[r2SCAN meta-GGA] Y8Ge3PSe4 [R-3m]: elastic constant C11 = 142 GPa, elastic constant C12 = 38.0 GPa, elastic constant C13 = 46.5 GPa, elastic constant C33 = 127 GPa, elastic constant C44 = 61.4 GPa, elastic constant C14 = -14.9 GPa
[r2SCAN meta-GGA] Na2B2S5 [Pnma]: B 2p electron count per atom (filled states) = 2.3, S 3p electron count per atom (filled states) = 4.5, sulfur 3p band centre (filled states only, valence band top at zero) = -2.71 eV
[r2SCAN meta-GGA] Ti5SbP2 [I4/mcm]: V/N = 16 Å3/atom
[r2SCAN meta-GGA] Zr2Rh5As [Pbam]: V/N = 15 Å3/atom